| compound | symmetry | system | method | remark | result |
|---|---|---|---|---|---|
| Ir3Rh5 | Pmm2 | neutral point defect V_Ir (site 1 of 2), simulation box of 32 atoms | HSE06 | - | average DOS within approximately ±0.4 eV of the Fermi level 0.868 states/eV per atom |
| Fe4Co3Pd | I4/mmm | point defect Rh_Co (next to 4 Co and 8 Fe), 1-in-12 replacement | PBEsol | - | average DOS within approximately ±0.4 eV of the Fermi level 0.868 states/eV per atom; spin polarisation in the vicinity of the Fermi level -57.90 %; total spin magnetic moment of the cell 65.06 μB; largest on-site spin moment 2.841 μB |
| MgIn2Ga9 | P4/mmm | neutral point defect In_Ga (site 1 of 4), simulation box of 24 atoms | HSE12s | - | average DOS within approximately ±0.4 eV of the Fermi level 0.370 states/eV per atom |
| ordered LaRuGe0.5Si0.5 | P4mm | - | optB88-vdW | - | average DOS within approximately ±0.4 eV of the Fermi level 0.690 states/eV per atom |
| NiZn2Al6 | P31m | - | HSE06 | - | average DOS within approximately ±0.4 eV of the Fermi level 0.243 states/eV per atom |
| Y4SiSeS2 | P2/m | neutral point defect V_S (site 1 of 2), simulation box of 32 atoms | rev-vdW-DF2 | - | average DOS within approximately ±0.4 eV of the Fermi level 0.354 states/eV per atom |
| cubic perovskite ScRh3B | - | - | HISS | - | average DOS within approximately ±0.4 eV of the Fermi level 0.373 states/eV per atom |
| In3BiTe4 | I4/mmm | - | PBEsol | - | average DOS within approximately ±0.4 eV of the Fermi level 0.468 states/eV per atom |
| FeNi6Ga | P4/mmm | - | LDA | - | average DOS within approximately ±0.4 eV of the Fermi level 0.871 states/eV per atom; spin polarisation in the vicinity of the Fermi level -29.70 %; largest on-site spin moment 2.718 μB |
| Sc2Pt3Al | R-3m | neutral point defect O_i, simulation box of 24 atoms | r2SCAN | - | average DOS within approximately ±0.4 eV of the Fermi level 0.433 states/eV per atom |
| Co2HfSi2 | I4/mmm | - | r²SCAN+rVV10+SOC | - | average DOS within approximately ±0.4 eV of the Fermi level 0.475 states/eV per atom |
| Ti2Se3 | P21/m | - | HISS | doubtful: the average over energy may be far from the value at the Fermi level itself, and can even change the other way | average DOS within approximately ±0.4 eV of the Fermi level 0.117 states/eV per atom |
| ordered InAs0.2Sb0.8 | C2/m | neutral point defect V_Sb (site 2 of 2), simulation box of 30 atoms | PBEsol | - | average DOS within approximately ±0.4 eV of the Fermi level 0.522 states/eV per atom |
| ScZr4Se8 | R-3m | neutral point defect Zr_Se (4-fold site), simulation box of 26 atoms | HISS | - | average DOS within approximately ±0.4 eV of the Fermi level 0.328 states/eV per atom |
| Nb2Fe | I4/mmm | neutral Fe-on-Nb antisite, 27-atom cell | HISS | - | average DOS within approximately ±0.4 eV of the Fermi level 0.441 states/eV per atom; spin polarisation in the vicinity of the Fermi level 9.65 %; total spin magnetic moment of the cell 11.27 μB; largest on-site spin moment 3.188 μB |
| MgRh2Si | P4/mmm | neutral point defect Rh_Mg, simulation box of 32 atoms | r2SCAN | - | average DOS within approximately ±0.4 eV of the Fermi level 0.362 states/eV per atom |